Computed values

At the GGA-PBEsol level, Co3 Fe1 Rh4 Si4 in Pm, no. 6 shows a calculated density of 8.92 g/cm3, a ΔE vs. competing phases of 33 meV/atom and a total density of states (TDOS) at EF of 0.85 per eV per atom.

According to r²SCAN, the (331) face of Mn2 N1 Ti4 in Fd-3m, no. 227 has a surface energy per unit area of 2.11 J/m2.

According to r2SCAN+U, La2 Mg1 Ni1 O5 in P21/m, no. 11 has a ΔEf of -3.01 eV atom⁻¹.

At the r2SCAN+U level, Ge1 Ni1 O5 Pt1 in Cc, no. 9 shows a volume per atom of 10.3 Å³ per atom.

At the r²SCAN level, the (111) face of As2 Ba1 Hg2 O8 in C2/m, no. 12 shows a surface energy per unit area of 0.26 J/m2.

At the r²SCAN level, Hf1 N5 W4 in R-3m, no. 166 shows a volume per atom of 10.4 Å³ per atom.

At the PBEsol+DMFT at 600 K with a fixed double counting, paramagnetic level, Cr1 Nb4 S16 Ta18 W1 in Pm, no. 6 (double counting: fixed, bands: pbesol, kelvin: 600) shows a DMFT bandgap Eg in the PM phase of 0.0 eV, a DFT+DMFT mass enhancement factor of 1.38, a γ_DMFT per f.u. of 66.0 mJ/(mol K²), a DMFT local moment m_loc on long timescales of 1.33 Bohr magnetons and an equal-time local moment from DMFT of 2.37 Bohr magnetons.

At the r²SCAN level, Fe2 Mg1 Sr1 in Cmcm, no. 63 shows a ΔEf of 0.19 eV atom⁻¹.

According to r²SCAN, AgCuPdO2 in P1 has a calculated density of 7.96 g/cm3, a ΔE vs. competing phases of 105 meV/atom, a cohesive energy per atom of 3.77 eV atom⁻¹ and a total density of states (TDOS) at EF of 0.21 per eV per atom.

At the r²SCAN level, Ca1 Mo1 O5 Sr1 in C2, no. 5 shows a calculated density of 4.84 g/cm3, a ΔE vs. competing phases of 68 meV/atom and a cohesive energy per atom of 5.78 eV atom⁻¹.

According to r²SCAN, Mg1 O4 Si1 V1 in Imma, no. 74 has a ΔEf of -2.82 eV atom⁻¹.

At the r²SCAN level, Gd2 Mo1 O5 in P21/c, no. 14 shows a calculated density of 7.07 g/cm3, a ΔE vs. competing phases of 149 meV/atom and a cohesive energy per atom of 6.52 eV atom⁻¹.